DFT results

DFT (r2SCAN) gives La₂Rh₃PdP₄ (lanthanum rhodium palladium phosphide) [P-4m2, #115] a calculated band gap of 0.00 eV.